Calculated properties

Al3Ga2InAs6 in P1, no. 1, C at the As position (site 4 of 6), substitution level 1/12 | revPBE+D3(BJ) (remark: doubtful: it includes the strain energy of another functional's geometry) | substitutional energy: 2.49 eV
ordered InTe0.5Se0.5, Br at the Te position in a sheet, substitution level 1/9 | DFT (r2SCAN) (remark: doubtful: it includes the strain energy of another functional's geometry) | substitutional energy: 0.29 eV
GaAlN2 in Pmn21, C substituting for N (next to 1 Al and 3 Ga), 1 in 16 | MACE-MPA-0+D3(BJ) (machine-learned potential) | substitutional energy: 3.11 eV
cassiterite (stannic oxide), N at the O position, (001)-oriented, in-plane biaxial strain of +2%, 1 of 16 sites doped | DFT (LDA) (remark: doubtful: it includes the strain energy of another functional's geometry) | substitutional energy: 4.25 eV
YGa3N4 in P-43m, no. 215, Zn at the Y position, substitution level 1/4 | rVV10 (remark: doubtful: it includes the strain energy of another functional's geometry) | substitutional energy: 3.41 eV
SnNaN in P63mc, no. 186, In at the Sn position, substitution level 1/8 | DFT-PBEsol | substitutional energy: 0.95 eV
InGaAl2O6 in R3, Sn substituting for Al (site 2 of 2), 1 in 8 | PET-OMat-S (machine-learned potential) | substitutional energy: 4.69 eV
ordered Ge0.25Si0.75 in P2/m, no. 10, P at the Si position (next to 1 Ge and 3 Si), substitution level 1/24 | DFT (r2SCAN) | substitutional energy: 0.35 eV
ordered W0.5Mo0.5STe in P3m1, no. 156, Nb at the W position, substitution level 1/4 | DFT-PBE (remark: doubtful: it includes the strain energy of another functional's geometry) | substitutional energy: -1.19 eV
SbNi2AlO6 in R3, no. 146, Sn at the Al position, substitution level 1/4 | DFT (LDA) (remark: doubtful: it includes the strain energy of another functional's geometry) | substitutional energy: 5.04 eV
TaNbO5 in Pm, N substituting for O (next to 2 Ta), 1 in 20 | SevenNet-0+D3(BJ) (machine-learned potential) | substitutional energy: 4.89 eV
B1 cadmium(II) oxide, Al at the Cd position, substitution level 1/16 | MACE-MPA-0 (machine-learned potential) | substitutional energy: -3.53 eV
CrMo3N4 in P-6m2, no. 187, Cu at the Cr position, substitution level 1/4 | MACE-MPA-0 (machine-learned potential) | substitutional energy: 2.06 eV
Zn3Hg3Se3Te2S in P31m, no. 157, Ga at the Zn position, substitution level 1/9 | PBE+D3(BJ) (remark: doubtful: it includes the strain energy of another functional's geometry) | substitutional energy: 0.68 eV
Ge5HfN8 in Pm, no. 6, S at the N position (site 1 of 8), substitution level 1/16 | DFT-PBE | substitutional energy: 1.75 eV
Ge4SiC in P3m1, Al substituting for Ge (site 4 of 4), 1 in 16 | DFT (LDA) (remark: doubtful: it includes the strain energy of another functional's geometry) | substitutional energy: 0.37 eV
Ti2CO in R-3m, no. 166, P at the C position, substitution level 1/7 | PET-MAD-S 1.6 (machine-learned potential) | substitutional energy: 2.17 eV
CuCoLaSi2 in I-4m2, no. 119, Ni at the Co position, substitution level 1/5 | DFT-PBEsol | substitutional energy: -0.45 eV
Ta2CN in Pmma, no. 51, O at the N position, substitution level 1/8 | DFT (LDA) | substitutional energy: -1.35 eV
ordered AlAs0.5Sb0.5 in P-4m2, no. 115, Ge at the As position, substitution level 1/8 | DFT-PBEsol | substitutional energy: 1.37 eV
MoTiS2Se2 in P3m1, no. 156, Cl at the S position (next to 3 Mo), substitution level 1/8 | rVV10 | substitutional energy: 0.44 eV
yttrium nickel borocarbide in I4/mmm, no. 139, La at the Y position, substitution level 1/5 | DFT-PBE (remark: doubtful: it includes the strain energy of another functional's geometry) | substitutional energy: 0.89 eV
Ta3Ge5Si in C2, no. 5, Hf at the Ta position (next to 7 Ge and 3 Si), substitution level 1/9 | rev-vdW-DF2 (remark: doubtful: it includes the strain energy of another functional's geometry) | substitutional energy: -0.93 eV
Mg2AsH in P4/mmm, Se substituting for As, 1 in 8 | DFT-PBE (remark: doubtful: it includes the strain energy of another functional's geometry) | substitutional energy: -0.86 eV
Mg4P2Se in P4/mmm, Bi substituting for Mg (next to 2 P and 2 Se), 1 in 16 | PET-MAD-S 1.6 (machine-learned potential) | substitutional energy: 1.07 eV
TiSiC2 in P3m1, N substituting for C (next to 1 Si and 3 Ti), under -1.5% of biaxial strain in the (0001) plane (on the ordered crystal's own axes), 1 in 16 | SevenNet-l3i5 (machine-learned potential) | substitutional energy: -3.35 eV
GeSi11 in P3m1, no. 156, Bi at the Ge position, substitution level 1/4 | MACE-MPA-0 (machine-learned potential) | substitutional energy: 1.30 eV
β-trilithium phosphate, Si at the P position, substitution level 1/4 | DFT (r2SCAN) (remark: doubtful: it includes the strain energy of another functional's geometry) | substitutional energy: 2.22 eV
Al5Ag in C2/m, no. 12, Cd at the Ag position, substitution level 1/6 | PET-OMAD-S (machine-learned potential) | substitutional energy: 0.50 eV
cuprite (dicopper oxide), Cl at the O position, substitution level 1/8 | DFT (LDA) (remark: doubtful: it includes the strain energy of another functional's geometry) | substitutional energy: 3.36 eV
Cu3Au-type Ni3Pt, Ag at the Pt position, substitution level 1/8 | DFT-PBE | substitutional energy: 1.08 eV
ordered In0.75Ga0.25Se0.75S0.25 in P3m1, no. 156, Si at the Ga position, substitution level 1/4 | DFT (LDA) (remark: doubtful: it includes the strain energy of another functional's geometry) | substitutional energy: 1.49 eV